- amorphous InGaZnO4 with a low mass density of 5.53 g cm⁻³, O atom (neighbours In at 2.13 Å (which has 5 O), In at 2.17 Å (3 O), In at 2.24 Å (5 O), In at 2.62 Å (6 O); 2.59 Å from the defect) at an O vacancy holding one H (charge 0; as H on metal; the missing O was bonded to 2 In and 1 Zn; nearest metals Zn at 1.9 Å, In at 2.2 Å, In at 2.2 Å, In at 3.2 Å and Zn at 3.2 Å): LAK on r2SCAN geometries (remark: not checked against measurements; a learned potential made the glass; it may ionize in a larger cell; this form is never the stable one in HSE06) isotropic component of the ¹⁷O hyperfine tensor -49.2 MHz, principal ¹⁷O HFCC (smallest in magnitude) -39.7 MHz, intermediate-magnitude principal value of the ¹⁷O hyperfine tensor -39.8 MHz, largest-magnitude principal component of the oxygen-17 hyperfine interaction -68.1 MHz